DFT results

## ordered Na$_{0.5}$Li$_{0.5}$Pt [Imm2, no. 44]
r2SCAN results
calculated density: 11.51 g/cm3
signed distance to the hull of all other phases (positive above): 80 meV atom⁻¹
total density of states (TDOS) at E$_F$: 0.33 per eV per atom

## MoHg5Se2 [P-3m1]
r2SCAN+rVV10 results
calculated density: 10.83 g/cm3
crystal binding energy relative to isolated atoms: 2.16 eV atom⁻¹
total density of states (TDOS) at E$_F$: 0.168 per eV per atom